Calculated properties

Hg₂PbSiP₄ (#82) was studied in r²SCAN, where its lattice thermal conductivity along a at 300 K by the Boltzmann equation in r2SCAN equals 1.87 W/(m K), its lattice thermal conductivity along b at 300 K by the Boltzmann equation in r2SCAN equals 1.87 W/(m K), its lattice thermal conductivity along c at 300 K by the Boltzmann equation in r2SCAN equals 1.48 W/(m K), its free path beyond which half of the heat is carried at 300 K by the Boltzmann equation in r2SCAN equals 88.5 nm, its mean lattice thermal conductivity with one isotope of each element at 300 K by the Boltzmann equation in r2SCAN equals 1.75 W/(m K) and its share of the heat-carrying phonons' scattering that is by four-phonon collisions at 300 K by the Boltzmann equation in r2SCAN equals 25.0 %.
A (0 1 0) slab of SrAg₂SiS₄ (#23) was studied in r²SCAN, where its surface energy equals 0.32 J/m².
monazite-type anhydrous calcium sulfate (#14) was studied in r²SCAN, where its calculated band gap equals 7.04 eV.
Within r2SCAN+rVV10, Ti₃SnO (#221) is found to have a volume of 14.8 Å³ per atom.
Measurements on ZnSiAs2 (I-42d) find a band gap of 1.7 eV (chalcopyrite, 300 K, direct). Within DD-RSH-CAM with spin-orbit coupling, chalcopyrite zinc silicon diarsenide is found to have a calculated band gap of 1.69 eV.
Within r²SCAN, Sm₆SbO₁₂ (#148) (remark: 4f moments left out) is found to have a largest atomic moment of 0.42 μB.
MgHgSe2 (Pmn21) was studied in r²SCAN, where its lattice thermal conductivity along a at 300 K by the Boltzmann equation in r2SCAN equals 1.17 W/(m K), its lattice thermal conductivity along b at 300 K by the Boltzmann equation in r2SCAN equals 0.53 W/(m K), its lattice thermal conductivity along c at 300 K by the Boltzmann equation in r2SCAN equals 0.93 W/(m K), its free path beyond which half of the heat is carried at 300 K by the Boltzmann equation in r2SCAN equals 8.8 nm, its mean lattice thermal conductivity with one isotope of each element at 300 K by the Boltzmann equation in r2SCAN equals 0.89 W/(m K) and its share of the heat-carrying phonons' scattering that is by four-phonon collisions at 300 K by the Boltzmann equation in r2SCAN equals 34.3 %.
Within r2SCAN+U, Na₅Cu₃(HAsO₄)(AsO₄)₃ (#1) is found to have a frequency of the strongest infrared line of 1778 cm⁻¹, a strength of the strongest infrared line of 6212 km/mol per formula unit, a strength per volume of all the infrared lines of 56.07 km/mol per Å³, a share of the strongest infrared line in the strength of all of 31 % and a highest vibration at Γ, without the longitudinal shift of 1778 cm⁻¹.
Within HSE06 with spin-orbit coupling where it matters, at 300 K, AgAsO₃ (#148) is found to have a density-of-states mass of the holes in HSE06 of 7.66 mₑ.
ordered ZnTe₀.₅Se₀.₅ (#160) was studied in r²SCAN, where its lattice thermal conductivity in its best direction at 300 K by the Boltzmann equation in r2SCAN equals 11.47 W/(m K) and its rise in the lattice thermal conductivity in r2SCAN at 300 K with one isotope of each element equals 4.49 %.
Fe₃Se₄S₂ (#6) was studied in r²SCAN, where its lattice thermal conductivity in its best direction at 300 K by the Boltzmann equation in r2SCAN equals 24.70 W/(m K).
Cs₂LiMnO₄ (#36) was studied in r2SCAN+U, where its density equals 4.39 g/cm³ and its energy above competing phases equals -2 meV/atom.
Within r²SCAN, InB₃O₆ (#5) is found to have a formation energy of -2.37 eV per atom.
A (022̄1) slab of Ni₂In₃ (#164) (no spin) was studied in r²SCAN, where its work function equals 4.28 eV.
Within HSE06, ScSeS (P-1) is found to have a calculated band gap of 1.80 eV.
MgZr3N (Pm-3m) (element: Zr) was studied in r2SCAN, harmonic, where its lowest optical phonon at Γ (negative if imaginary) by r2SCAN equals 164 cm⁻¹, its highest phonon at Γ without the LO shift by r2SCAN equals 517 cm⁻¹, its lowest phonon among the waves that double the cell (negative if imaginary) by r2SCAN equals 25 cm⁻¹, its most imaginary phonon (negative, or 0 if there is none) by r2SCAN equals 0 cm⁻¹, its top of the phonon spectrum by r2SCAN equals 517 cm⁻¹ and its mean phonon frequency by r2SCAN equals 238 cm⁻¹.
The (100) surface of Sr5Hg2 (C2/c) was studied in GGA-PBEsol, where its surface energy equals 0.44 J/m².
ordered Mg₀.₇₅Zn₀.₂₅S (#121) was studied in r²SCAN, where its volume equals 21.9 Å³ per atom.
Ag₂MgSiSe₄ (#121) was studied in r²SCAN, where its magnetic moment equals 0.00 μB per atom.
Within r2SCAN+rVV10, a (1 1 2) slab of SmNi₂Sb₂ (#129) (no spin) is found to have a surface energy of 1.09 J/m².
CeAs (Fm-3m) was studied in r²SCAN (remark: the magnetic order is undecided), where its magnetic moment equals 0.00 μB per atom.
Within r²SCAN, AgZn₂InS₄ (#121) is found to have a lattice thermal conductivity along a at 300 K by the Boltzmann equation in r2SCAN of 3.60 W/(m K), a lattice thermal conductivity along b at 300 K by the Boltzmann equation in r2SCAN of 3.60 W/(m K), a lattice thermal conductivity along c at 300 K by the Boltzmann equation in r2SCAN of 3.47 W/(m K), a free path beyond which half of the heat is carried at 300 K by the Boltzmann equation in r2SCAN of 49.9 nm, a mean lattice thermal conductivity with one isotope of each element at 300 K by the Boltzmann equation in r2SCAN of 3.60 W/(m K) and a share of the heat-carrying phonons' scattering that is by four-phonon collisions at 300 K by the Boltzmann equation in r2SCAN of 28.5 %.
GeSeS (#14) was studied in r2SCAN+rVV10, where its lattice thermal conductivity in its best direction at 300 K by the Boltzmann equation in r2SCAN equals 4.11 W/(m K).
Within r2SCAN+rVV10 with the gap of HSE06, with independent particles, BiGeTe₃ (#148) is found to have a film's extinction coefficient k at 633 nm of 1.13 and a film's refractive index n at 633 nm of 5.07.